1. MgCu2SiSTe3 (Cm): MACE-MPA-0 (machine-learned potential) bulk modulus B 49 GPa
2. Al3As2P (P3m1): PET-OMat-S+D3(BJ) (machine-learned potential) bulk modulus B 77 GPa
3. FePtP (P4/nmm): SevenNet-l3i5 (machine-learned potential) bulk modulus B 247 GPa
4. ordered Cd0.5Hg0.5S0.75Te0.25 (Pm): PET-MAD-S 1.6 (machine-learned potential) bulk modulus B 51 GPa
5. FrLi3S2 (P-3m1): DFT (PBEsol) bulk modulus B 8 GPa
6. Ga2AlP2As (Cm): DFT (LDA) bulk modulus B 86 GPa
7. V2H (C222): DFT (PBEsol) bulk modulus B 201 GPa; vs measured: VH0.5 (alloy): bulk modulus 193.5 GPa (298 K, DAC XRD compression)
8. SrZnPd4 (Cmmm): hybrid DFT (HSE06) bulk modulus B 100 GPa
9. CuIn2SbSe2 (I-4m2): SOGGA bulk modulus B 56 GPa
10. Fe3AlNi2 (P3m1): PET-OMat-S (machine-learned potential) bulk modulus B 112 GPa
11. AuAg2Zn (P4/mmm): DFT (PBEsol) bulk modulus B 130 GPa
12. MgNbCu4 (F-43m): hybrid DFT (HSE06) bulk modulus B 126 GPa
13. ordered Sr3Sn0.5Si0.5O (Fm-3m): optPBE-vdW bulk modulus B 48 GPa
14. CuSnBi (P63mc): optB88-vdW bulk modulus B 49 GPa
15. Hf2Nb2C3N (Pmmm): DFT (PBEsol) bulk modulus B 281 GPa
16. Mg3Y3AuSi2 (P-62m): DFT (PBEsol) bulk modulus B 79 GPa